## Rh in Fm-3m, free-standing 0.88 nm thick (111) film, 4 atomic layers
PBEsol on rescaled r²SCAN geometries results
remark: this method missed its lab check on elements' work functions
electron work function: 5.27 eV

## amorphous phase of In-Ga-Zn-O with 1:1:2 cation stoichiometry, Zn atom (bonded to 4 O at 1.93 to 2.09 Å), defect-free quenched configuration #2
r²SCAN with semicore states results
remark: such values missed their lab check; a learned potential made the glass; the sign means little, as η is near 1
zinc-67 quadrupolar coupling C_Q: -16.1 MHz

## reaction SiH2Br* → SiH2* + Br* on Si-terminated ZrSi2(021) (axes c < a < b)
optB88-vdW//rev-vdW-DF2 results
remark: not checked against measurements
energy of reaction with all species adsorbed separately: -0.60 eV

## rutile TiO₂ with 1 Ti replaced by Zn and 1 oxygen vacancy in a supercell of 16 formula units, most stable configuration found, cell and ions fully relaxed, Cm symmetry, ideal rutile axes (a ≤ b)
r²SCAN+rVV10 results
remark: not checked against measurements; the cell is polar, so this may be a frozen ferroelectric's response; undoped rutile TiO2 comes out much too soft; includes local shifts around the defects
ionic polarization calculated from formal charges: 9.1 μC/cm²

## B-O₅Ta₂, rhenium substituting for tantalum
r²SCAN with HSE06 band edges results
remark: spin-orbit coupling matters here, and is left out; less sure for a partly filled d or f shell; a charge may not be stable; the host's gap is unsure
donor level (+/0) above E_v: 2.80 eV
donor level (+/0) below E_c: 1.94 eV
acceptor level (0/-) above E_v: 3.04 eV
acceptor level (0/-) below E_c: 1.70 eV
double acceptor level (-/2-) above E_v: 4.21 eV
double acceptor level (-/2-) below E_c: 0.53 eV

## gas-phase reaction SnH3(OMe) → SnH2 + MeOH
PBE0-D3(BJ) results
remark: not checked against measurements
enthalpy of activation at 298 K (one step): 183.9 kJ mol⁻¹
single-step entropy of the transition state relative to the reactants at 298 K and 1 bar: 2 J/(mol K)

## isolated neutral Ca–Zr atom pair, lowest-energy electronic state found
scalar-relativistic r²SCAN results
HOMO eigenvalue at an interatomic distance of 2 Å: -3.13 eV
HOMO eigenvalue at an interatomic distance of 2.2 Å: -3.38 eV
HOMO eigenvalue at an interatomic distance of 2.4 Å: -3.33 eV
HOMO eigenvalue at an interatomic distance of 2.6 Å: -3.19 eV

## unsupported (112) nanosheet comprising 8 cationic layers of t-ZrO₂ (P42/nmc), 1 O removed from each face of the 37 Å² slab cell with 2 F added for each one, indexed using cell edges of 3.6, 3.6 and 5.2 Å
PBEsol on r²SCAN+rVV10 geometries results
remark: not checked against measurements; it may have no barrier to the lower form; only metastable
γ_surf (mean of both faces, relative to the crystal and free HF and H2O at 0 K): 0.31 J/m^2
energy with respect to the bulk monoclinic (P21/c) phase and isolated HF and H₂O molecules at 0 K: 167.8 meV per cation
reaction energy relative to the bare film per O replaced by 2 F, consuming HF and releasing H₂O (negative if favorable): -2.957 eV
vacuum-level difference ΔE_vac between the two sides (absolute value): 0.01 eV

## CRu₃Sc in Pm-3m, geometry optimized at the r²SCAN level
LAK + Boltzmann transport with a constant relaxation time results
remark: the same calculation in r2SCAN missed its lab check on Hall coefficients for a constant mean free path
ordinary low-field Hall coefficient R_H at 295 K (negative for electrons): 2.09 ×10⁻¹⁰ m³/C

## Ca-Hf co-doped wurtzite AlN with 8.33% Ca and 8.33% Hf on the cation sites, (0001) film, ε_xx = ε_yy = -2%, single SQS cell (Al₄₀Ca₄Hf₄N₄₈), single ferroelectric domain
LDA results
remark: the same calculation in r2SCAN+rVV10 missed its lab check
effective d33 of a film clamped by its substrate, along the film normal: 4.29 pm/V

## a-InGaZnO₄, O atom (bonded to 2 In, 1 Ga and 1 Zn; 3.29 Å from the defect) at interstitial H (charge -1; as H on metal; nearest metals In at 1.8 Å, In at 1.9 Å, Ga at 3.1 Å, Ga at 3.2 Å and Zn at 3.4 Å)
HSE06 on r²SCAN geometries results
remark: such values missed their lab check; a learned potential made the glass; usually not the lowest form at this charge; includes a lasting rearrangement of the glass
C_Q (e²qQ/h) of ¹⁷O: 2.09 MHz

## SiFN(CH₃)₂(ads) → N(CH₃)₂(ads) + SiF(ads) on RhSi(011) with Si termination, MnP structure type, axes b < a < c
optB88-vdW//rev-vdW-DF2 results
remark: the same calculation in rev-vdW-DF2 missed its lab check
forward barrier E_a,fwd, referenced to the adsorbed reactant: 0.67 eV

## lanthanum interstitial in amorphous Ga₂O₃, total charge +3, E_F halfway between the band edges, sample mean over cells with the metal at each cell's lowest-energy site
PBEsol on r²SCAN geometries results
remark: not checked against measurements; a learned potential made the glass
E_sol (ref. bulk La): -7.16 eV
dissolution energy with respect to a free La atom: -11.91 eV

## α-cristobalite SiO2(101) with 4.9 single silanols per nm², reaction O-SiMe3* + H2O2 → O-SiMe2(OMe)* + H2O (oxidant's insertion; following O-H* + SiMe3(NMe2) → O-SiMe3* + HNMe2; the grafted Si is bonded to one O of the surface), 1.63 nm² cell
transition-state theory on RPBE//r²SCAN+rVV10 results
remark: not checked against measurements
base-10 logarithm of the per-site rate (s⁻¹, per free site) of barrier crossing from the gas at 1 Torr and 100 °C: -16.3
base-10 logarithm of the per-site rate (s⁻¹, per free site) of barrier crossing from the gas at 1 Torr and 200 °C: -12.8
base-10 logarithm of the per-site rate (s⁻¹, per free site) of barrier crossing from the gas at 1 Torr and 300 °C: -10.5
base-10 logarithm of the per-site rate (s⁻¹, per free site) of barrier crossing from the gas at 1 Torr and 400 °C: -8.9
log10 of the rate constant in s⁻¹ from the adsorbed state at 100 °C: -8.0
log10 of the rate constant in s⁻¹ from the adsorbed state at 200 °C: -3.9

## CH₃CHO on Co(0001)
detailed balance with unit sticking on r²SCAN+rVV10//rev-vdW-DF2 results
remark: the same calculation in rev-vdW-DF2 missed its lab check on binding energies
log10 of the thermal desorption rate constant k_des in s⁻¹ at 200 °C: 4.8
log10 of the thermal desorption rate constant k_des in s⁻¹ at 300 °C: 7.0
log10 of the thermal desorption rate constant k_des in s⁻¹ at 400 °C: 8.5

## clean (0001) facet of Ru, reaction [C6H17N2Si]* + HfCl4 → Cl* + [C6H17N2Si]HfCl3* at a full inhibitor layer of bis(dimethylamino)dimethylsilane (bound by SiMe2(NMe2)2 → SiC6H17N2* + ½ H2; 1.9 per nm²), supercell area 1.57 nm², p_gas = 10 Pa
transition-state theory on r²SCAN+rVV10 results
remark: not checked against measurements; from a constrained structure, not a true saddle; the constraint may raise the top; the product can fall back, so it assumes a further step that takes 1 s; with estimated vibrations
log10 of the net turnover frequency in s⁻¹ at 150 °C, neglecting competing reactions: -5.6
log10 of the net turnover frequency in s⁻¹ at 250 °C, neglecting competing reactions: -7.0
log10 of the net turnover frequency in s⁻¹ at 350 °C, neglecting competing reactions: -8.0